{"compound": "tetragonal Zn₄SSe₃", "space_group": "P4̄m2", "system": "Cu-for-Zn substitution (next to 4 Se), 1/16 substitution", "method": "r2SCAN", "unit cell dimension a [Å]": 3.931, "unit-cell parameter c [Å]": 11.26, "average nearest-neighbor distance at the 4-coordinate dopant site [Å]": 2.399, "change in average atomic volume [%]": -0.707}
{"compound": "orthorhombic Nb₅Ru", "space_group": "Cmmm", "method": "r2SCAN", "unit cell dimension a [Å]": 4.614, "length of lattice vector b [Å]": 13.78, "unit-cell parameter c [Å]": 3.231, "crystal density [g/cc]": 9.142, "mean nearest-neighbour distance [Å]": 2.775, "mean Nb–neighbor distance (8 nearest neighbors) [Å]": 2.818}
{"compound": "Sn2As2Se5", "space_group": "P-3m1", "system": "Ga substituting for Sn, 1 in 8", "method": "r2SCAN+rVV10", "unit cell dimension a [Å]": 3.935, "unit-cell parameter c [Å]": 16.27, "average nearest-neighbor distance at the 6-coordinate dopant site [Å]": 2.885, "change in average atomic volume [%]": -1.336}
{"compound": "tetragonal Pd₇BiTe₂", "space_group": "I4/mmm", "method": "r2SCAN", "unit cell dimension a [Å]": 4.390, "unit-cell parameter c [Å]": 19.67, "crystal density [g/cc]": 10.59, "mean nearest-neighbour distance [Å]": 2.704, "separation of the closest pair of atoms [Å]": 2.646}
{"compound": "Ga4PAsSb2", "space_group": "Cm", "system": "Se substituting for P (site 1 of 2), 1 in 4", "method": "r2SCAN", "unit cell dimension a [Å]": 13.71, "length of lattice vector b [Å]": 4.205, "unit-cell parameter c [Å]": 14.32, "average nearest-neighbor distance at the 4-coordinate dopant site [Å]": 2.582, "change in average atomic volume [%]": 1.851}
{"compound": "tetragonal RuPt₂NiAl₄", "space_group": "I4/mmm", "system": "Ag-for-Ni substitution, 1/4 substitution", "method": "r2SCAN", "unit cell dimension a [Å]": 5.803, "unit-cell parameter c [Å]": 6.498, "average nearest-neighbor distance at the 14-coordinate dopant site [Å]": 2.850, "change in average atomic volume [%]": 1.572}
{"compound": "chalcopyrite cadmium silicon arsenide", "system": "Sn-for-Cd substitution, 1/8 substitution", "method": "r2SCAN", "unit cell dimension a [Å]": 5.990, "unit-cell parameter c [Å]": 10.84, "average nearest-neighbor distance at the 4-coordinate dopant site [Å]": 2.766, "change in average atomic volume [%]": 1.552}
{"compound": "tetragonal Pd₆CuIn", "space_group": "P4/mmm", "method": "r2SCAN", "unit cell dimension a [Å]": 3.933, "unit-cell parameter c [Å]": 7.782}
{"compound": "hexagonal Sc₃Pd₂In₄", "space_group": "P6̄", "method": "r2SCAN", "unit cell dimension a [Å]": 7.718, "unit-cell parameter c [Å]": 3.561}
{"compound": "rhombohedral TaVMoC₂", "space_group": "R3m", "method": "r2SCAN", "unit cell dimension a [Å]": 3.042, "unit-cell parameter c [Å]": 21.41, "crystal density [g/cc]": 10.21, "mean nearest-neighbour distance [Å]": 2.113, "separation of the closest pair of atoms [Å]": 2.090}
{"compound": "rhombohedral Ti₇Al₆", "space_group": "R3̄m", "method": "r2SCAN", "unit cell dimension a [Å]": 5.172, "unit-cell parameter c [Å]": 27.53}
{"compound": "orthorhombic Rh₂Si", "space_group": "Pnma", "system": "Sn-for-Si substitution, 1/8 substitution", "method": "r2SCAN", "unit cell dimension a [Å]": 5.472, "length of lattice vector b [Å]": 3.960, "unit-cell parameter c [Å]": 7.471, "average nearest-neighbor distance at the 10-coordinate dopant site [Å]": 2.680, "change in average atomic volume [%]": 2.651}
{"compound": "monoclinic GaIn₃Sb₂PAs", "space_group": "Pm", "method": "r2SCAN", "unit cell dimension a [Å]": 7.563, "length of lattice vector b [Å]": 4.373, "unit-cell parameter c [Å]": 7.581, "crystal density [g/cc]": 5.377, "mean nearest-neighbour distance [Å]": 2.594, "mean P–neighbor distance (4 nearest neighbors) [Å]": 2.574}
{"compound": "Mo4S5Se3", "space_group": "P3m1", "system": "Sb substituting for S (site 1 of 5), 20% Sb", "method": "r2SCAN+D3(BJ)", "unit cell dimension a [Å]": 3.216, "unit-cell parameter c [Å]": 26.05, "average nearest-neighbor distance at the 3-coordinate dopant site [Å]": 2.864, "change in average atomic volume [%]": 3.459}
{"compound": "Sr2Au6Ge3", "space_group": "P31m", "system": "Ag substituting for Au (3-fold site), 1 in 18", "method": "r2SCAN", "unit cell dimension a [Å]": 7.850, "unit-cell parameter c [Å]": 4.516, "average nearest-neighbor distance at the 3-coordinate dopant site [Å]": 2.672, "change in average atomic volume [%]": 0.011}
{"compound": "TlPbBr3", "space_group": "Cmcm", "system": "Se substituting for Br (2-fold site), 1 in 18", "method": "HSE06", "unit cell dimension a [Å]": 4.440, "length of lattice vector b [Å]": 14.62, "unit-cell parameter c [Å]": 11.17, "average nearest-neighbor distance at the 2-coordinate dopant site [Å]": 2.997, "change in average atomic volume [%]": 0.070}
{"compound": "HfSe3", "space_group": "P21/m", "system": "Al substituting for Se (site 2 of 3), 1 in 24", "method": "r2SCAN+D3(BJ)", "unit cell dimension a [Å]": 5.268, "length of lattice vector b [Å]": 3.724, "unit-cell parameter c [Å]": 9.339, "⟨d_NN⟩ at the dopant site [Å]": 2.361, "change in average atomic volume [%]": -2.988}
{"compound": "trigonal BaHfAs₂O₈", "space_group": "P3̄", "system": "Bi-for-As substitution, 16.7% Bi substitution", "method": "HSE06", "unit cell dimension a [Å]": 5.492, "unit-cell parameter c [Å]": 7.588, "average nearest-neighbor distance at the 4-coordinate dopant site [Å]": 1.971, "change in average atomic volume [%]": 3.566}
{"compound": "rhombohedral W₄Cr₉", "space_group": "R3̄m", "method": "r2SCAN", "unit cell dimension a [Å]": 4.721, "unit-cell parameter c [Å]": 25.99, "crystal density [g/cc]": 11.95, "mean nearest-neighbour distance [Å]": 2.449, "mean W–neighbor distance (15 nearest neighbors) [Å]": 2.806}
{"compound": "La2Rh3Ge", "space_group": "R-3m", "system": "As substituting for Ge, 1 in 4", "method": "r2SCAN", "unit cell dimension a [Å]": 5.718, "unit-cell parameter c [Å]": 12.05, "average nearest-neighbor distance at the 6-coordinate dopant site [Å]": 2.616, "change in average atomic volume [%]": -0.091}
{"compound": "D03-ordered triiron aluminide", "system": "Pt-for-Al substitution, 1/8 substitution", "method": "PBEsol", "unit cell dimension a [Å]": 5.683, "average nearest-neighbor distance at the 8-coordinate dopant site [Å]": 2.494, "change in average atomic volume [%]": 1.279}
{"compound": "rhombohedral Sc₄Pt₂Zn", "space_group": "R3̄m", "method": "r2SCAN", "unit cell dimension a [Å]": 4.618, "unit-cell parameter c [Å]": 22.36}
{"compound": "orthorhombic LaFeAl₄", "space_group": "Pmma", "system": "Zn-for-Al substitution (next to 6 Al, 2 Fe and 4 La), 1/16 substitution", "method": "r2SCAN", "unit cell dimension a [Å]": 7.680, "length of lattice vector b [Å]": 4.056, "unit-cell parameter c [Å]": 7.030, "average nearest-neighbor distance at the 12-coordinate dopant site [Å]": 2.987, "change in average atomic volume [%]": -0.158}
{"compound": "tetragonal Zr₄PdAg", "space_group": "P4/mmm", "method": "r2SCAN", "unit cell dimension a [Å]": 3.303, "unit-cell parameter c [Å]": 11.37, "crystal density [g/cc]": 7.753, "mean nearest-neighbour distance [Å]": 2.957, "separation of the closest pair of atoms [Å]": 2.897}